* NbSi (No. 63): sX-LDA N(E) within ~0.2 eV of EF 0.471 states/eV per atom, ⟨vF⟩ 5.886 10⁵ m/s